Calculated properties

Ba2LaAgHf4O12 in Pm, no. 6, temperature: 300 by Boltzmann equation in r²SCAN -> Tr(κL)/3 (r2SCAN, T = 300 K) 1.83 W/m-K, lowest principal lattice thermal conductivity at 300 K from the phonon Boltzmann equation with r2SCAN force constants 1.63 W/m-K, max/min LTC anisotropy at 300 K (DFT-r2SCAN + BTE) 1.23, mean fractional phonon linewidth ⟨Γ/ω⟩ at T = 300 K from r²SCAN 4.8 %, relative coherence contribution to the lattice thermal conductivity at 300 K (BTE, r2SCAN) 33.37 %